We ran rev-vdW-DF2 on the SiCl$_{3}$N(CH$_{3}$)$_{2}$–NiSi(010) adsorption system (nickel/silicon surface termination, Miller indices in the b < a < c setting) and found that its adsorbate C–N bond length is 1.47 Å, its adsorbate N–Si bond length is 1.72 Å and its max. Si-Cl bond length (adsorbate) is 2.06 Å.